4H-silicon carbide in P6₃mc, #186, Sb replacing C (Sb_C), 4H structure, h site of the C sublattice, defect charge +1, 1 × 10^20 defects per cm³, scattering by free carriers omitted, mean over directions; HSE06 (partly with r2SCAN force constants) + T-matrix and Boltzmann transport (remark: the same calculation in r2SCAN missed its lab check on dopants that give free carriers; from a small supercell, whose images affect the defect strongly); phonon thermal conductivity at 300 K with the defect's mass mismatch but unchanged force constants: 162 W/(m K)